Calculated properties

TiHfS4 in Cmmm, ε_biax = +4.5% in the (001) plane, all other strains zero / PBE (remark: doubtful: the gap is so narrow that the bands may be inverted) / hole mass (harmonic mean over directions) 0.263 m_e
Se in P3121, uniaxially strained by +1% along [0001] / r2SCAN+D3(BJ) (remark: doubtful: it relaxed to a cell whose proportions differ from the given one's by over 8%) / hole mass (harmonic mean over directions) 0.381 m_e / energy relative to the unstrained cell 0.522 meV/atom / uniaxial stress, positive in tension 0.619 GPa; vs experimental value: unstrained Se (trigonal, P3121): hole mass 1.4 m_e (density-of-states)